{"compound": "loss of H⁺ and H₂O from [CeF₂(H₂O)₆]²⁺ to give [CeF₂(OH)(H₂O)₄]⁺ in aqueous solution", "method": "r2SCAN-D4/SMD//B3LYP-D4 with 12 explicit outer waters", "remark": "the same calculation in ωB97M-V/SMD missed its lab check; the method's mean absolute error on like measurements is 2.6 log units", "pK_a at 25 °C": 0.9}
{"compound": "loss of one H⁺ and 2 H₂O from [Y(C₃H₃O₄)(H₂O)₇]²⁺ to give [Y(C₃H₂O₄)(H₂O)₅]⁺ in aqueous solution", "system": "ligand, in any protonation state: malonate", "method": "ωB97M-V/C-PCM//B3LYP-D4 with no outer waters and a literature proton hydration energy", "remark": "the same calculation in ωB97M-V/SMD missed its lab check", "pK_a at 25 °C": 0.6}
{"compound": "solution-phase equilibrium [Sb(HO₂)(OH)₅]⁻ ⇄ [Sb(O₂)(OH)₅]²⁻ + H⁺ (solvent: water)", "system": "ligand, in any protonation state: peroxide", "method": "r2SCAN-D4/SMD//B3LYP-D4 with 12 explicit outer waters", "remark": "the same calculation in ωB97M-V/SMD missed its lab check; the method's mean absolute error on like measurements is 2.6 log units", "pK_a at 25 °C": 11.2}
{"compound": "reaction [Cr(NO₃)(H₂O)₅]²⁺ ⇌ [Cr(NO₃)(OH)(H₂O)₄]⁺ + H⁺ in aqueous solution", "system": "ligand, in any protonation state: nitrate", "method": "r2SCAN-D4/SMD//B3LYP-D4 with no outer waters and a literature proton hydration energy", "remark": "the same calculation in ωB97M-V/SMD missed its lab check; the method's mean absolute error on like measurements is 4.0 log units; a structure keeps a stray imaginary mode", "pK_a at 25 °C": -2.7}
{"compound": "reaction [Sc(C₂H₅NO₂)(OH)(H₂O)₄]²⁺ ⇌ [Sc(C₂H₄NO₂)(OH)(H₂O)₄]⁺ + H⁺ in aqueous solution", "system": "ligand, in any protonation state: glycinate", "method": "DLPNO-CCSD(T)/CBS//B3LYP-D4 plus ωB97M-V/SMD solvation with no outer waters and a literature proton hydration energy", "remark": "the same calculation in ωB97M-V/SMD missed its lab check; the method's mean absolute error on like measurements is 4.4 log units", "pK_a at 25 °C": 4.3}
{"compound": "H⁺ release from [Ru(C₂H₇NO)₂(H₂O)₂]³⁺ to form [Ru(C₂H₆NO)(C₂H₇NO)(H₂O)₂]²⁺ in aqueous solution", "system": "ligand, in any protonation state: ethanolamine", "method": "r2SCAN-D4/SMD//B3LYP-D4 with 12 explicit outer waters", "remark": "the same calculation in ωB97M-V/SMD missed its lab check; the method's mean absolute error on like measurements is 2.6 log units; a structure keeps a stray imaginary mode", "pK_a at 25 °C": -1.4}
{"compound": "reaction [Pd(C₂H₈N₂)(H₂O)₂]²⁺ ⇌ [Pd(C₂H₈N₂)(OH)(H₂O)]⁺ + H⁺ in aqueous solution", "system": "ligand, in any protonation state: ethylenediamine", "method": "ωB97M-V/SMD//B3LYP-D4 with 12 explicit outer waters plus a DLPNO-CCSD(T) correction found without them", "remark": "the same calculation in ωB97M-V/SMD missed its lab check; the method's mean absolute error on like measurements is 1.9 log units; a structure keeps a stray imaginary mode", "pK_a at 25 °C": 5.0}
{"compound": "H⁺ release from [Ga(C₃H₄N₂)₂(H₂O)₄]³⁺ to form [Ga(C₃H₄N₂)₂(OH)(H₂O)₃]²⁺ in aqueous solution", "system": "ligand, in any protonation state: imidazole", "method": "LC-ωPBE-D3(BJ)/SMD//B3LYP-D4 with no outer waters and a literature proton hydration energy", "remark": "the same calculation in ωB97M-V/SMD missed its lab check; the method's mean absolute error on like measurements is 4.1 log units", "pK_a at 25 °C": -0.5}
{"compound": "reaction [Co(C₃H₄N₂)₂(H₂O)₄]²⁺ ⇌ [Co(C₃H₄N₂)₂(OH)(H₂O)₃]⁺ + H⁺ in aqueous solution", "system": "ligand, in any protonation state: pyrazole", "method": "ωB97M-V/SMD//B3LYP-D4 with no outer waters and a literature proton hydration energy", "remark": "this method missed its lab check; the method's mean absolute error on like measurements is 4.1 log units", "pK_a at 25 °C": 8.9, "standard-state reaction Gibbs free energy (25 °C) [kJ/mol]": 51.0}
{"compound": "the aqueous equilibrium [GeF(H2O)2]⁺ + H2O ⇌ [GeF(OH)(H2O)2] + H⁺", "method": "LC-ωPBE-D3(BJ)/SMD//B3LYP-D4 with no outer waters and a literature proton hydration energy", "remark": "the same calculation in ωB97M-V/SMD missed its lab check; the method's mean absolute error on like measurements is 4.1 log units", "pK_a at 25 °C": -0.5}
{"compound": "[Pd(HSO₄)(H₂O)₃]⁺(aq) = [Pd(SO₄)(H₂O)₃](aq) + H⁺(aq)", "system": "ligand, in any protonation state: sulfate", "method": "PBE0-D3(BJ)/SMD//B3LYP-D4 with no outer waters and a literature proton hydration energy", "remark": "the same calculation in ωB97M-V/SMD missed its lab check; the method's mean absolute error on like measurements is 4.1 log units", "pK_a at 25 °C": -5.8}
{"compound": "reaction [Cu(C₂H₃N₃)₂(H₂O)₃]²⁺ ⇌ [Cu(C₂H₂N₃)(C₂H₃N₃)(H₂O)₃]⁺ + H⁺ in aqueous solution", "system": "ligand, in any protonation state: 1,2,4-triazole", "method": "PBE0-D3(BJ)/SMD//B3LYP-D4 with no outer waters and a literature proton hydration energy", "remark": "the same calculation in ωB97M-V/SMD missed its lab check; the method's mean absolute error on like measurements is 4.1 log units", "pK_a at 25 °C": 4.7}
{"compound": "acid dissociation [Hf(C₂H₄NO₂)₂(OH)₂(H₂O)] ⇌ [Hf(C₂H₄NO₂)₂(OH)₃]⁻ + H⁺ in water", "system": "ligand, in any protonation state: glycinate", "method": "r2SCAN-D4/SMD//B3LYP-D4 with 12 explicit outer waters", "remark": "the same calculation in ωB97M-V/SMD missed its lab check; the method's mean absolute error on like measurements is 2.6 log units", "pK_a at 25 °C": 4.8}
{"compound": "the aqueous equilibrium [ScCl(H2O)5]²⁺ ⇌ [ScCl(OH)(H2O)4]⁺ + H⁺", "method": "r2SCAN-D4/SMD//B3LYP-D4 with 12 explicit outer waters", "remark": "the same calculation in ωB97M-V/SMD missed its lab check; the method's mean absolute error on like measurements is 2.6 log units", "pK_a at 25 °C": 1.7}
{"compound": "[GaF₃(H₂O)₃] = [GaF₃(OH)(H₂O)]⁻ + H₂O + H⁺ in water", "method": "ωB97M-V/SMD//B3LYP-D4 with no outer waters and a literature proton hydration energy", "remark": "this method missed its lab check; the method's mean absolute error on like measurements is 4.1 log units", "pK_a at 25 °C": 2.0, "standard-state reaction Gibbs free energy (25 °C) [kJ/mol]": 11.7}
{"compound": "the aqueous equilibrium [Ba(C2HO4)(H2O)7]⁺ + H2O ⇌ [Ba(C2O4)(H2O)8] + H⁺", "system": "ligand, in any protonation state: oxalate", "method": "ωB97M-V/C-PCM//B3LYP-D4 with no outer waters and a literature proton hydration energy", "remark": "the same calculation in ωB97M-V/SMD missed its lab check", "pK_a at 25 °C": 8.5}